LDA predicts that a neutral indium-site vacancy (V<sub>In</sub>) (next to 2 In and 10 Ti) in orthorhombic Ti<sub>5</sub>In<sub>3</sub> (Cmmm, orthorhombic) (supercell size: 32 atoms, chemical potential limit: In-rich) (remark: doubtful: it includes the strain energy of another functional's geometry) has a formation energy of 3.16 eV.
HSE06 gives a neutral nickel-site vacancy (V<sub>Ni</sub>) in orthorhombic PtNi<sub>2</sub>B (Cmcm, orthorhombic) (24-atom host supercell, chemical potentials taken from the elemental phases) (remark: doubtful: it includes the strain energy of another functional's geometry) a formation energy of 1.07 eV.
HSE06 gives a neutral chromium-site vacancy (V<sub>Cr</sub>) (site 3 of 3) in monoclinic TlCr<sub>5</sub>S<sub>8</sub> (C2/m, monoclinic) (28-atom host supercell, chemical potentials taken from the elemental phases) (remark: not the ground state; doubtful: it includes the strain energy of another functional's geometry) a formation energy of 5.25 eV.
MACE-MPA-0 (machine-learned potential) predicts that a neutral selenium-site vacancy (V<sub>Se</sub>) (next to 6 Sn) in trigonal SrSn<sub>2</sub>Se<sub>3</sub> (P-3m1, trigonal) (24-atom host supercell, chemical potentials taken from the elemental phases) has a formation energy of 2.05 eV.
r2SCAN predicts that a neutral niobium-site vacancy (V<sub>Nb</sub>) (14-fold site) in tetragonal Nb<sub>4</sub>Mn<sub>5</sub>Al (P4/mmm, tetragonal) (40-atom host supercell, chemical potentials taken from the elemental phases) (remark: doubtful) has a formation energy of 2.70 eV.
r2SCAN+D3(BJ)-ATM predicts that a neutral titanium-site vacancy (v<sub>Ti</sub>) (site 2 of 4) in tetragonal Ti<sub>4</sub>V<sub>2</sub>C<sub>3</sub>N<sub>3</sub> (P4mm, tetragonal) (48-atom host supercell, chemical potentials taken from the elemental phases) has a formation energy of 6.54 eV.
PET-OMAD-S (machine-learned potential) gives a neutral platinum-site vacancy (V<sub>Pt</sub>) (14-fold site) in tetragonal Sc<sub>5</sub>IrPt<sub>4</sub> (P4/mmm, tetragonal) (40-atom host supercell, chemical potentials taken from the elemental phases) a formation energy of 2.47 eV.
HSE06 predicts that a neutral vanadium-site vacancy (v<sub>V</sub>) (site 3 of 5) in orthorhombic V<sub>12</sub>RuGe<sub>3</sub> (Pmmm, orthorhombic) (32-atom host supercell, chemical potentials taken from the elemental phases) (remark: doubtful: it includes the strain energy of another functional's geometry) has a formation energy of 2.71 eV.
MACE-MPA-0 (machine-learned potential) predicts that neutral antisite calcium on the nickel sublattice (Ca<sub>Ni</sub>) (site 2 of 4) in monoclinic Ca<sub>3</sub>YNi<sub>8</sub> (Cm, monoclinic) (36-atom host supercell, chemical potentials taken from the elemental phases) has a formation energy of 2.24 eV.
PET-OMat-S (machine-learned potential) predicts that a neutral antimony-site vacancy (V<sub>Sb</sub>) in rhombohedral Cs<sub>4</sub>RbCuSb<sub>2</sub> (R-3m, rhombohedral) (32-atom host supercell, chemical potentials taken from the elemental phases) has a formation energy of 2.74 eV.
HSE06 gives a neutral tin-site vacancy (V<sub>Sn</sub>) in orthorhombic SnGe<sub>5</sub> (Pmm2, orthorhombic) (supercell size: 24 atoms, chemical potential limit: Sn-rich) (remark: doubtful: it includes the strain energy of another functional's geometry) a formation energy of 2.88 eV.
PBEsol gives a neutral As vacancy (site 3 of 5) in Al7P2As5 (Cm) (42-atom cell, from the pure elements) a formation energy of 3.82 eV.
PBEsol predicts that neutral antisite manganese on the silver sublattice (Mn<sub>Ag</sub>) in tetragonal MnAgAl<sub>2</sub> (P4/mmm, tetragonal) (32-atom host supercell, chemical potentials taken from the elemental phases) has a formation energy of 0.31 eV.
vdW-DF2 predicts that a neutral native oxygen interstitial (O<sub>i</sub>) in cubic Y<sub>6</sub>In<sub>2</sub>CO (Fm-3m, cubic) (30-atom host supercell, chemical potentials taken from the elemental phases) (remark: doubtful: it includes the strain energy of another functional's geometry) has a formation energy of -4.36 eV.
SevenNet-l3i5 (machine-learned potential) gives a neutral magnesium-site vacancy (V<sub>Mg</sub>) in orthorhombic MgCd<sub>2</sub>SSe<sub>2</sub> (Immm, orthorhombic) (30-atom host supercell, chemical potentials taken from the elemental phases) a formation energy of 3.31 eV.
PET-OMat-S (machine-learned potential) gives a neutral Ge interstitial in La2Ni3GaGe4 (P-4m2) (30-atom cell, from the pure elements) a formation energy of 2.31 eV.
PBEsol gives a neutral tungsten-site vacancy (V<sub>W</sub>) (site 1 of 2) in monoclinic W<sub>2</sub>Ru<sub>3</sub>Ir<sub>3</sub> (Pm, monoclinic) (32-atom host supercell, chemical potentials taken from the elemental phases) a formation energy of 4.66 eV.
r2SCAN+SOC predicts that a neutral zinc-site vacancy (V<sub>Zn</sub>) (site 3 of 5) in trigonal HgZn<sub>5</sub>S<sub>6</sub> (P3m1, trigonal) (36-atom host supercell, chemical potentials taken from the elemental phases) has a formation energy of 4.47 eV.
PBEsol gives a neutral native silicon interstitial (Si<sub>i</sub>) in orthorhombic Rb<sub>2</sub>SiAs<sub>2</sub> (Ibam, orthorhombic) (30-atom host supercell, chemical potentials taken from the elemental phases) a formation energy of 1.84 eV.
r2SCAN+D3(BJ)-ATM gives neutral antisite scandium on the copper sublattice (Sc<sub>Cu</sub>) (site 2 of 2) in monoclinic ScCu<sub>4</sub>In<sub>3</sub>O<sub>8</sub> (P2/m, monoclinic) (32-atom host supercell, chemical potentials taken from the elemental phases) (remark: doubtful: it includes the strain energy of another functional's geometry) a formation energy of -1.53 eV.
PET-OMat-S (machine-learned potential) gives a neutral scandium-site vacancy (V<sub>Sc</sub>) in cubic ScNi<sub>4</sub>Au (F-43m, cubic) (24-atom host supercell, chemical potentials taken from the elemental phases) a formation energy of 4.75 eV.
WC predicts that neutral antisite indium on the phosphorus sublattice (In<sub>P</sub>) (site 4 of 4) in trigonal In<sub>6</sub>NP<sub>4</sub>As (P3m1, trigonal) (36-atom host supercell, chemical potentials taken from the elemental phases) (remark: doubtful: it includes the strain energy of another functional's geometry) has a formation energy of 2.40 eV.
r2SCAN+D3(BJ) predicts that a neutral rhodium-site vacancy (V<sub>Rh</sub>) (14-fold site) in hexagonal HfRh<sub>3</sub>Ge<sub>2</sub> (P6<sub>3</sub>/mmc, hexagonal) (36-atom host supercell, chemical potentials taken from the elemental phases) has a formation energy of 2.09 eV.
BEEF-vdW predicts that neutral antisite palladium on the iron sublattice (Pd<sub>Fe</sub>) in tetragonal FePt<sub>6</sub>Pd (P4/mmm, tetragonal) (32-atom host supercell, chemical potentials taken from the elemental phases) (remark: doubtful: it includes the strain energy of another functional's geometry) has a formation energy of 1.00 eV.